Calculated properties

## tetragonal ordered GaAs0.2Sb0.8 (space group I-4m2, no. 119)
DFT (r2SCAN) results
E_form: -0.26 eV atom⁻¹

## trigonal AlSc3O6 (space group P-3m1, no. 164)
evGW@r2SCAN results
calculated minimum direct band gap: 5.864 eV

## SnSi2Ge3 (space group Imm2)
DFT (r2SCAN) results
a: 4.044 angstrom
lattice constant b: 12.14 angstrom
c-axis length: 5.744 angstrom
volumetric mass density: 4.626 g cm⁻³
mean NN distance: 2.433 angstrom

## cubic ordered Sr0.25Ca0.75O (space group Pm-3m, no. 221), (001)-plane biaxial strain: +3%
DFT-PBEsol results
ΔE vs. the undeformed cell: 16.78 meV atom⁻¹
half-trace of the in-plane stress tensor (compression negative): 5.927 GPa

## rhombohedral ordered In0.75Ga0.25Se0.75S0.25 (space group R3m, no. 160), +4.5% shear, axes [1-100] and [0001]
rev-vdW-DF2 results
ΔE vs. the undeformed cell: 1.275 meV atom⁻¹
σ_shear: 0.296 GPa

## orthorhombic ordered CdS0.25Te0.75 (space group Pmn2_1, no. 31)
r2SCAN+SOC results
remark: doubtful: it includes the strain energy of another functional's geometry
E_form: -0.61 eV atom⁻¹

## orthorhombic GaAgAuY (space group Imm2, no. 44)
DFT-PBEsol results
mean atomic volume: 19.0 Å3/atom

## Y2PtGa3 (space group Cm)
DFT (r2SCAN) results
N(E) within ~0.2 eV of EF: 0.405 states/eV per atom

## tetragonal AuKC2 (space group P4_2/mmc, no. 131), (001)-plane biaxial strain: +1.2%
HISS results
calculated minimum direct band gap: 3.324 eV

## monoclinic Sn2PbMgTe4 (space group P2/m, no. 10)
BLYP results
remark: doubtful: it includes the strain energy of another functional's geometry
E_form: -0.41 eV atom⁻¹

## trigonal RuInTlH6 (space group P312, no. 149)
hybrid DFT (HSE06) results
remark: doubtful
hole effective mass (harmonic mean over directions): 2.318 mₑ

## orthorhombic ordered CdSe0.2Te0.8 (space group Imm2, no. 44)
SCAN+rVV10 results
E_form: -0.48 eV atom⁻¹